{"compound": "RbCN", "space_group": "R3m", "method": "HSE06", "density [g/cm³]": 2.732, "mean distance to the nearest neighbour [Å]": 1.792, "lattice constant a [Å]": 5.616, "lattice constant c [Å]": 7.442, "mean distance from Rb to its 8 nearest neighbours [Å]": 3.266, "measured": "RbCN (cubic, Fm-3m): density 2.32 g/cm³"}